Computed values

At the GGA-PBEsol level, CuZr (Cm, #8) shows a shortest interatomic distance involving Cu of 2.517 Å.